Calculated properties

compound & case & functional & remark & result \\
\hline
COS adsorbed on Ru(0001)-(2×2)-O with 0.25 ML O in hcp hollows & associative (non-dissociative) adsorption at 0.99 nm⁻² & r²SCAN+rVV10 & not checked against measurements; partly dissociated, with a bond stretched by over 18%; at best metastable, as a reacted form is lower in r2SCAN+rVV10 & E_ads (negative for stable adsorption) -1.88 eV \\
atomic F adsorbed on Si-terminated hexagonal MoSi2(10-11) & - & RPBE//rev-vdW-DF2 & the same calculation in rev-vdW-DF2 missed its lab check & adsorption energy (negative values indicate binding) -4.66 eV; E_form using HF gas and H2 gas as references -0.98 eV \\
SiH2(NMe2)2 adsorbed on bare CoSi2(111), ending in a Si-Co-Si trilayer & associative (non-dissociative) adsorption at 0.91 nm⁻² & r²SCAN+rVV10 & not checked against measurements; partly dissociated, with a bond stretched by over 18% & E_ads (negative for stable adsorption) -2.41 eV \\
HCHO adsorbed on Si-terminated HfSi(210) (axes b < c < a) & - & optB88-vdW//rev-vdW-DF2 & the same calculation in rev-vdW-DF2 missed its lab check & adsorption energy (negative values indicate binding) -1.89 eV; formation energy E_f with respect to gaseous CH4, H2O and H2 0.37 eV \\
hexafluorobutadiene adsorbed on hydroxylated monoclinic ZrO2(-111), with 4.5 bridging OH per nm² & coverage 0.75 per nm², intact & r²SCAN+rVV10 & not checked against measurements & E_ads (negative for stable adsorption) -1.37 eV \\
adsorbed W(CO)6 on the NH-terminated TiN(111) surface, with NH groups occupying all of the next N positions & associative (non-dissociative) adsorption at 1.08 nm⁻² & r²SCAN+rVV10 & not checked against measurements; an idealized termination & E_ads (negative for stable adsorption) -0.47 eV \\
PF3_ads on rhodium (211) & - & rev-vdW-DF2 & this method missed its lab check & adsorption energy (negative values indicate binding) -1.85 eV; formation energy E_f with respect to gaseous HF, PH3 and H2 -3.26 eV \\
CH4 adsorbed on Ge(100)-(2×1) with one OH and one H per dimer, all OH on the same side of the row & associative (non-dissociative) adsorption at 0.78 nm⁻² & r²SCAN+rVV10 & not checked against measurements & E_ads (negative for stable adsorption) -0.16 eV \\
CH3Br adsorbed on Al-terminated γ-TiAl(110) & - & optB88-vdW//rev-vdW-DF2 & the same calculation in rev-vdW-DF2 missed its lab check & adsorption energy (negative values indicate binding) -0.41 eV; formation energy E_f with respect to gaseous CH4, HBr and H2 0.32 eV \\
SiH4 adsorbed on 4H-SiC(0001), with one H on each top Si atom & coverage 1.02 per nm², intact & RPA@PBEsol//r²SCAN+rVV10 & not checked against measurements & E_ads (negative for stable adsorption) -0.09 eV \\
SiCl4 adsorbed on dried amorphous SiO2, with strained, exposed Si and 1.4 free OH per nm² & coverage 0.69 per nm², intact & HSE06-D3//r²SCAN+rVV10 & the same calculation in r2SCAN+rVV10 missed its lab check; one small patch, and a learned potential made the glass; the surface is metastable, as it has a lower form; at best metastable, as a reacted form is lower in r2SCAN+rVV10 & E_ads (negative for stable adsorption) -0.71 eV \\
SiMe2(NMe2)2 adsorbed on amorphous Al2O3 with 7.2 OH per nm² & associative (non-dissociative) adsorption at 0.90 nm⁻² & rev-vdW-DF2//r²SCAN+rVV10 & not checked against measurements; one small patch, and a learned potential made the glass; the surface is metastable, as it has a lower form & E_ads (negative for stable adsorption) -1.26 eV \\
adsorbed ZrCl4 on amorphous HfO2 at an OH coverage of 6.7 groups per nm² & associative (non-dissociative) adsorption at 0.84 nm⁻² & ωB97M-V//r²SCAN+rVV10 & not checked against measurements; one small patch, and a learned potential made the glass; a bond of the surface opens & E_ads (negative for stable adsorption) -2.86 eV \\
Si2Cl6 on the rutile SnO2 (110) surface, bare & associative (non-dissociative) adsorption at 0.78 nm⁻² & rev-vdW-DF2//r²SCAN+rVV10 & not checked against measurements; depends on the slab's thickness; at best metastable, as a reacted form is lower in r2SCAN+rVV10 & E_ads (negative for stable adsorption) -0.80 eV \\
SiClF3(ads) on NiSi2(111) with Si termination & - & rev-vdW-DF2 & this method missed its lab check & adsorption energy (negative values indicate binding) -0.26 eV; formation energy relative to HF(g), SiH4(g), HCl(g) and H2(g) -4.90 eV \\
(2,4-dimethylpentadienyl)(ethylcyclopentadienyl)ruthenium adsorbed on bare β-Mo2N(001) & associative (non-dissociative) adsorption at 0.69 nm⁻² & rev-vdW-DF2 & the same calculation in r2SCAN+rVV10 missed its lab check; partly dissociated, with a bond stretched by over 18%; the surface is metastable, as it has a lower form & E_ads (negative for stable adsorption) -2.74 eV \\